First-principles data

## amorphous InZnO_x (In/Zn = 2/1), O atom (bonded to 4 In; 3.45 Å from the defect) at an O vacancy holding one H (charge -1; as H on metal; the missing O was bonded to 3 In; nearest metals In at 1.5 Å, In at 2.1 Å, In at 2.4 Å, Zn at 2.4 Å and In at 3.6 Å)
LAK on r2SCAN geometries results
remark: such values missed their lab check; a learned potential made the glass; it may ionize in a larger cell; metals trap two of the electrons, and in HSE06 such forms are almost never as stable as charge +1; includes a lasting rearrangement of the glass
¹⁷O QCC (C_Q): -1.59 MHz

## the gas-phase reaction ZrCp(OiPr)3 → ZrCp(OiPr)2 + OiPr
a collision-limit estimate on ωB97M-V//PBE0-D3(BJ) results
remark: not checked against measurements
log₁₀ of the upper-bound high-pressure-limit rate coefficient in s⁻¹ at 200 °C: -29.7
log₁₀ of the upper-bound high-pressure-limit rate coefficient in s⁻¹ at 300 °C: -20.9
log₁₀ of the upper-bound high-pressure-limit rate coefficient in s⁻¹ at 400 °C: -14.8